Calculated properties

Calculations on Cs₃Ag₂Br in P4/mmm, No. 123 with r2SCAN yield a lowest zone-center optical phonon frequency (negative if imaginary) of 29.08 cm⁻¹.
With PET-OMat-S (machine-learned potential), we obtain for TiNi2Sn in Fm-3m a lowest zone-center optical phonon frequency (negative if imaginary) of 112.1 cm⁻¹.